First-principles data

With HSE, we obtain for Fe on Si's site in 4H-SiC (P63mc) (4H polytype, charge +2, spin 1, on the hexagonal site of Si, about C3v symmetry, nucleus: C with 1 Fe at 1.91 Å and 3 Si at 1.92 to 1.93 Å, 1.91 Å from the atom with the most spin) (remark: may be spin-contaminated) a ¹³C Fermi contact term a of -12.9 MHz, a dipolar ¹³C hyperfine coupling constant T (A∥ = a_iso + 2T) of -6.49 MHz, a Voronoi spin population of the atom of -0.145 electrons, a PAW-sphere s spin population of the atom of -0.007 electrons and a N_p↑ − N_p↓ in the atom's PAW sphere of -0.094 electrons.